Within DFT-PBEsol, the (100) facet of Mo2Ta2W (C2/m) (19.4 Å film) is found to have an average distance from each atom to its closest neighbor of 2.672 angstrom, a slab thickness d between the centres of the outermost atoms of 17.77 angstrom and a minimum nearest-neighbour distance of 2.538 angstrom.
Within MACE-MPA-0+D3(BJ) (machine-learned potential), a neutral missing phosphorus atom (VP) (site 2 of 4) in ordered In0.75Ga0.25P (P1) (32-atom cell, from the pure elements) is found to have a ΔE_f of 1.53 eV.
The (010) facet of Mo2NbTi (Imm2) (6.6 Å film) was studied in DFT-PBE, where its electron work function equals 4.53 eV.
As measured, bulk ClCs (Pm-3m) has a band gap of 8.0 eV. The (001) facet of rock-salt ClCs (10.6 Å film) was studied in hybrid DFT (HSE06), where its calculated electronic band gap equals 5.75 eV.
Cl4FeNi (C2/m) was studied in rev-vdW-DF2, where its avg. interlayer spacing equals 5.724 angstrom.
AsGa3Sb2 (P3m1) was studied in LAK, where its density of states within about 0.4 eV of the Fermi energy equals 0.024 states/eV per atom.
Within DFT-PBEsol, AlCu2Ni (R-3m) is found to have a heat of formation of -0.01 eV/atom.
Within HSE06@PBE, a neutral missing tellurium atom (VTe) (next to 4 Cd) in Cd2Te3Zn (P3m1) (24-atom cell) is found to have a calculated largest gap near E_F of 1.463 eV and a calculated E_LUMO − E_HOMO of 1.463 eV.
The (010) facet of GeN4SiSn (P21/m) (7.8 Å film) was studied in DFT-PBEsol, where its E_vac − E_VBM equals 5.74 eV.
Within PBE+D3(BJ), BiSb3Te6 (Cm) is found to have a density of states within about 0.4 eV of the Fermi energy of 0.184 states/eV per atom.
Within MACE-MPA-0 (machine-learned potential), ordered Hf0.5Ti0.5Ge0.5Si1.5 (C2) is found to have a Voigt–Reuss–Hill shear modulus of 90.64 GPa and an E_Hill of 226.1 GPa.
Within MACE-MPA-0 (machine-learned potential), ordered Ta0.6Nb0.4C (Cm) is found to have an average volume per atom of 11.7 Å^3/atom.
A substitutional tin impurity at the scandium site (SnSc) (12-fold site) in As2BSc (Cm) (1 in 9) was studied in DFT (LDA) (remark: doubtful: it includes the strain energy of another functional's geometry), where its substitution energy equals 3.08 eV.
Within DFT-PBEsol, ordered Sn0.5Ge0.5 (Pmma) is found to have a density of states within about 0.4 eV of the Fermi energy of 0.122 states/eV per atom.
Within SevenNet-0 (machine-learned potential), BaCaZr2O6 (P4/mmm) is found to have an average volume per atom of 14.9 Å^3/atom.
Within r²SCAN+D3(BJ), a substitutional iron impurity at the molybdenum site (FeMo) in ordered W0.5Mo0.5SSe (P-6m2) (25% Fe) is found to have a cell length a of 3.242 angstrom, a c lattice constant of 12.59 angstrom, an average nearest-neighbor distance at the 6-coordinate dopant site of 2.365 angstrom and a relative change in mean atomic volume of -0.268 %.